crystal & system & functional & remark & C_Q (e²qQ/h) of ¹⁷O [MHz] \\
\hline
amorphous InGaZnO4 of low density (4.75 g/cm³) & O atom (bonded to 1 In, 1 Ga and 1 Zn at 1.83 to 2.04 Å), defect-free, quenched sample 3 & HSE06 on r2SCAN geometries & such values missed their lab check; a learned potential made the glass & 5.18 \\